tetragonal Y2AgAsTe2 (space group I-4m2) by r2SCAN (remark: without LO-TO splitting) => maximum zone-center phonon frequency (no LO-TO splitting) 198 cm^-1
TaTiSi2C4 (space group P3m1) by PET-OMAD-S (machine-learned potential) (remark: without LO-TO splitting) => maximum zone-center phonon frequency (no LO-TO splitting) 812 cm^-1
tetragonal CuNb4Sc (space group P4/mmm) by PET-MAD-S 1.6 (machine-learned potential) (remark: without LO-TO splitting) => maximum zone-center phonon frequency (no LO-TO splitting) 220 cm^-1
tetragonal Zn2CuMg (space group P4/mmm) by PET-OMAD-S (machine-learned potential) (remark: without LO-TO splitting) => maximum zone-center phonon frequency (no LO-TO splitting) 243 cm^-1
trigonal TiHf2Te6 (space group P-3m1), (0001) in-plane biaxial strain of +2% by r2SCAN+D3(BJ) (remark: without LO-TO splitting) => maximum zone-center phonon frequency (no LO-TO splitting) 239 cm^-1
orthorhombic copper germanium selenide, (010) in-plane biaxial strain of +0.5% by PBEsol (remark: without LO-TO splitting) => maximum zone-center phonon frequency (no LO-TO splitting) 262 cm^-1
hexagonal AlLuCO (space group P63mc) by PBEsol (remark: without LO-TO splitting) => maximum zone-center phonon frequency (no LO-TO splitting) 785 cm^-1
Mg3PtAu2 (space group P4/mmm) by PBEsol (remark: without LO-TO splitting) => maximum zone-center phonon frequency (no LO-TO splitting) 296 cm^-1